Simulation summary

| Formula | Space group | System | Theory | Result |
|---|---|---|---|---|
| Cu3SbS4 | Fmm2 | - | DFT (LDA) | D(E) averaged from about 0.4 eV below to about 0.4 eV above EF 0.313 states/eV per atom |
| V-Mo-Pt-Ni compound VMoPtNi | Pmmm | Fe replacing vanadium, site fraction 1/8 | DFT-r2SCAN | D(E) averaged from about 0.4 eV below to about 0.4 eV above EF 0.788 states/eV per atom; spin polarisation near the Fermi level 3.75 %; net spin magnetisation per cell 5.456 Bohr magnetons; largest local spin magnetic moment μ_spin 3.019 Bohr magnetons |
| Pd-In compound PdIn2 | - | (111) slab, approximately 7 Å thick | DFT-HSE06 | theoretical band gap 0.00 eV |
| SnGe7Si4 | Pm | neutral Ge vacancy (site 2 of 7), 24-atom supercell | DFT-r2SCAN | theoretical HOMO-LUMO gap 0.000 eV |